{"formula": "CdNiPtZr", "sg": "F-43m", "xc": "LDA", "remark": "doubtful: it includes the strain energy of another functional's geometry", "formation energy [eV per atom]": -0.5}
{"formula": "Ir2Co3Ni3", "sg": "Pmm2", "case": "1 + 1 superlattice", "xc": "r²SCAN", "formation energy [eV per atom]": 0.0}
{"formula": "CrMnS₄", "sg": "P-6m2", "case": "SL with (m, n) = (1, 1)", "xc": "r2SCAN+D3(BJ)", "remark": "doubtful", "formation energy [eV per atom]": -0.6}
{"formula": "BiInTeSe", "sg": "P3m1", "case": "SL with (m, n) = (3, 3)", "xc": "r²SCAN", "formation energy [eV per atom]": -0.4}
{"formula": "WTa₂", "sg": "P4/mmm", "xc": "r2SCAN+D3(BJ)-ATM", "formation energy [eV per atom]": -0.1}
{"formula": "PtV₅", "sg": "Cmmm", "xc": "PET-OMat-S (machine-learned potential)", "formation energy [eV per atom]": -0.3}
{"formula": "Cr4CoNiB4", "sg": "Pmmm", "case": "1 + 1 superlattice", "xc": "RPA@r2SCAN", "formation energy [eV per atom]": -0.3}
{"formula": "SnY₂Ge", "sg": "Amm2", "case": "SL with (m, n) = (1, 1)", "xc": "r2SCAN+D3(BJ)", "remark": "doubtful: it includes the strain energy of another functional's geometry", "formation energy [eV per atom]": -0.9}